- Zr3Ni2PtAl3 (P-62m): r2SCAN meta-GGA average interband contribution to Im(ε) in the 800–2500 nm range 35
- Mg10FeO11 (P-1): r2SCAN+U Fe local moment 3.44 μ_B
- Rb2Na2SeS (P4mm): r2SCAN+rVV10 EFG V_zz (S) 0.064 ×10²¹ V/m², η_Q(S) 0.00, abs(C_Q) for S 0.108 MHz, position of the highest-frequency peak in the sulfur NQR spectrum 0.054 MHz
- La3Mg4Ga4 (Immm): r2SCAN meta-GGA formation energy from the elements -0.53 eV/atom
- AgBiVO5 (P-1): r2SCAN meta-GGA energy above hull (E_hull) 56 meV atom⁻¹, cohesive energy 4.57 eV/atom, density ρ 6.40 g cm⁻³, E_form (SOC) -1.514 eV/atom
- (H3O)UVO6 (P21/c): r2SCAN+rVV10 number of electrons in occupied 2p states per O atom 4.6, VBM-referenced center of mass of the occupied O 2p partial DOS -2.57 eV, number of electrons in occupied 1s states per H atom 0.4, VBM-referenced center of mass of the occupied H 1s partial DOS -8.13 eV
- rhombohedral LaCoO3: r2SCAN+U shifted to the HSE06 gap n_⊥c (λ = 589 nm) 2.65
- CaYMg14 (P-6m2): r2SCAN meta-GGA resistivity–mean free path product along the worst axis 28.7 ×10⁻¹⁶ Ω m²